r²SCAN gives MgCd2S2Se (space group I-4m2) (+1.6% biaxial strain in the (001) plane) a lattice constant a of 4.244 Å, a lattice constant c of 17.11 Å, a density of 4.227 g/cm³, a mean distance to the nearest neighbour of 2.529 Å, a shortest distance from Mg to its first shell of neighbours of 2.468 Å and a longest distance from Mg to its first shell of neighbours of 2.468 Å.